DFT results

LaAg2Al3 [P6/mmm] by MACE-MPA-0 (machine-learned potential) → lowest optical phonon at the zone centre (negative if imaginary) 79.44 cm⁻¹
TaNbTiSi6 [P2] by r2SCAN+SOC → density of states within about 0.2 eV of the Fermi level 0.234 states/eV per atom
SrHgIn₂Ge [I4mm], biaxially strained by -1.6% in the (110) plane by DFT (r2SCAN) → density of states within about 0.2 eV of the Fermi level 0.280 states/eV per atom, energy relative to the unstrained cell 2.241 meV/atom, mean in-plane stress, positive in tension -0.992 GPa
Ti₄MoWC₄ [Pm], biaxially strained by -0.75% in the (001) plane by PET-MAD-S 1.6 (machine-learned potential) → lowest optical phonon at the zone centre (negative if imaginary) 110.0 cm⁻¹